Calculated properties

## trigonal ordered Mg$_{0.25}$Cd$_{0.25}$Zn$_{0.5}$S (space group P3m1)
PBEsol results
conduction-band effective mass: 0.17 m₀

## 2H-SiC
rSCAN results
lowest zone-center optical phonon frequency (negative if imaginary): 271.6 cm^-1

## tetragonal ordered Ba$_{0.5}$Sr$_{0.5}$HfO$_{3}$ (space group P4/mmm)
MS2 results
remark: doubtful
hole conductivity effective mass (directional harmonic mean): 1.266 m₀

## trigonal ordered W$_{0.5}$Mo$_{0.5}$Se$_{1.75}$Te$_{0.25}$ (space group P3m1), +2% isotropic strain within the (0001) plane
GFN1-xTB (tight binding) results
conduction-band effective mass: 1.06 m₀

## tetragonal ZrHf$_{3}$CN$_{3}$ (space group I4mm)
MACE-MPA-0 (machine-learned potential) results
G$_{H}$: 168.8 GPa
Young's modulus (Voigt–Reuss–Hill average): 423.4 GPa
elastic stiffness constant C$_{11}$: 577.4 GPa
elastic stiffness constant C$_{12}$: 156.2 GPa
elastic stiffness constant C$_{13}$: 145.0 GPa
elastic stiffness constant C$_{33}$: 537.9 GPa

## WMo (space group Cmmm), -1.6% uniaxial strain along [001]
EAM (force field) results
remark: without LO-TO splitting
ω$_{max}$(Γ): 276 cm^-1

## orthorhombic ordered SrHf$_{0.5}$Ti$_{0.5}$O$_{3}$ (space group Pmm2), +1.5% isotropic strain within the (010) plane
PBE results
conduction-band effective mass: 1.75 m₀

## HfTiN2 (space group Pmmn)
MACE-MPA-0 (machine-learned potential) results
remark: without LO-TO splitting
ω$_{max}$(Γ): 600 cm^-1

## GaScAlInN4 (space group Cm)
RPBE results
hole conductivity effective mass (directional harmonic mean): 0.617 m₀

## rhombohedral Cu$_{3}$FeZr$_{2}$ (space group R$\bar{3}$m)
PET-OMat-S (machine-learned potential) results
remark: without LO-TO splitting
ω$_{max}$(Γ): 310 cm^-1

## rhombohedral Co$_{7}$Ta$_{3}$W$_{3}$ (space group R3m)
PET-OMat-S (machine-learned potential) results
remark: without LO-TO splitting
ω$_{max}$(Γ): 352 cm^-1

## rhombohedral Ge$_{3}$SiC (space group R3m)
r2SCAN+rVV10 results
computed electronic band gap: 0.00 eV